{"compound": "reduced-density amorphous InGaZnO4 (ρ = 5.24 g cm⁻³)", "system": "O atom (bonded to 1 Ga and 2 Zn at 1.84 to 1.98 Å), sample 5, generated by quenching, no defect introduced", "method": "DFT (r2SCAN)", "remark": "such values missed their lab check; a learned potential made the glass", "¹⁷O NMR quadrupolar coupling parameter C_Q [MHz]": 3.44, "η (EFG)": 0.32}
{"compound": "amorphous phase of In-Ga-Zn-O with 2:1:1 cation stoichiometry", "system": "O atom (bonded to 1 In and 2 Ga; 3.23 Å from the defect) at interstitial H (charge -1; as H on metal; nearest metals Ga at 1.7 Å, Ga at 1.7 Å, Ga at 2.8 Å, Ga at 3.1 Å and Zn at 3.3 Å)", "method": "HSE06 on r²SCAN geometries", "remark": "such values missed their lab check; a learned potential made the glass; usually not the lowest form at this charge", "¹⁷O NMR quadrupolar coupling parameter C_Q [MHz]": 5.55}